Simulation summary

formula	symmetry	method	ΔHf [eV/atom]
La₃RuON₄	No. 140	r2SCAN+rVV10	-1.52